Simulation summary

| Crystal | Case | Method | Remark | Result |
|---|---|---|---|---|
| 0.5 ML O(3-fold hollow)/Mo(110)-(2×1) | C atom (bonded to O and Ru, and to 3 Mo of the surface) of intact adsorbed RuCpEt(CO)2, at a coverage of 0.89/nm² | r2SCAN ΔSCF on r2SCAN+rVV10 geometries | its lab check passed, but had no case like this | EB(C 1s) (EF = 0, calibrated to one experimental line) 285.19 eV |
| α-cristobalite SiO2(101) surface with 4.9 single silanol groups per nm² | C atom (in C13H17Hf; bonded to H, 2 C and Hf; one of 8 alike) of the adsorbed product of the step O-H* + Hf(MeCp)2Me(OMe) → O-Hf(MeCp)2Me* + MeOH, at a coverage of 0.61/nm² | PBEsol ΔSCF on r2SCAN+rVV10 geometries | its lab check passed, but had no case like this; the product may have lower forms | C 1s core ionization energy (relative to the vacuum level of the surface with no adsorbate, calibrated using one experimental peak) 290.07 eV |
| clean RuAl(110) surface | C atom (bonded to 2 H, C and Ga) of intact adsorbed GaEt3, at a coverage of 1.00/nm² | r2SCAN ΔSCF on r2SCAN+rVV10 geometries | its lab check passed, but had no case like this; partly dissociated, with a bond stretched by over 18%; at best metastable, as a reacted form is lower | EB(C 1s) (EF = 0, calibrated to one experimental line) 283.69 eV |
| adsorbate-free Ru(0001) | C atom (in C8H8O2Ru; bonded to H, 2 C and Ru; one of 4 alike) of reacted tricarbonyl(1,3-cyclohexadiene)ruthenium (split into C8H8O2Ru (on Ru) and CO (on Ru)), at a coverage of 0.99/nm² | PBEsol ΔSCF on r2SCAN+rVV10 geometries | its lab check passed, but had no case like this; other products may be lower; a charge-transfer final state, so the main line may lie higher | EB(C 1s) (EF = 0, calibrated to one experimental line) 284.12 eV |
| a-Al2O3 with F coverage of 7.2 nm⁻² | C atom (bonded to H and 2 C) of intact adsorbed acetylacetone (enol), at a coverage of 0.90/nm² | PBEsol ΔSCF on r2SCAN+rVV10 geometries | its lab check passed, but had no case like this; one small patch, and a learned potential made the glass; the surface is metastable, as it has a lower form | C 1s core ionization energy (relative to the vacuum level of the surface with no adsorbate, calibrated using one experimental peak) 291.16 eV |
| clean amorphous InGaZnO4 | C atom (in C2H5Zn; bonded to 3 H and C) of reacted ZnEt2 (split into C2H5Zn (on O) and C2H5 (on In)), at a coverage of 0.86/nm² | HSE06 ΔSCF on r2SCAN+rVV10 geometries | its lab check passed, but had no case like this; one small patch, and a learned potential made the glass; other products may be lower | C 1s core ionization energy (relative to the vacuum level of the surface with no adsorbate, calibrated using one experimental peak) 289.62 eV |
| gaseous isopropoxodimethylaluminium dimer ([AlMe2(OiPr)]2) | C atom (bonded to 3 H and Al; one of 4 alike), in the isolated-molecule limit | r2SCAN ΔSCF on r2SCAN+rVV10 geometries | its lab check passed, but lacked some of these elements | vacuum-referenced C 1s core-level binding energy calibrated against one experimental peak 288.92 eV; C 1s XPS peak shift in binding energy, referenced to C with 4 bonded H neighbours in CH4 vapour -1.92 eV; C 1s initial-state shift vs. C bound to 4 H in CH4(g) -0.88 eV; core-hole screening part of the C 1s CLS relative to C coordinated to 4 H in an isolated CH4 molecule -1.04 eV |
| Ir(111), with a quarter layer of O in fcc hollows (2×2) | C atom (in C3H9Si; bonded to 3 H and Si; one of 3 alike) of reacted SiMe3Cl (split into C3H9Si (on O) and Cl (on Ir)), coverage 0.98 per nm² | r2SCAN ΔSCF on r2SCAN+rVV10 geometries | its lab check passed, but had no case like this; other products may be lower | EB(C 1s) (EF = 0, calibrated to one experimental line) 283.32 eV |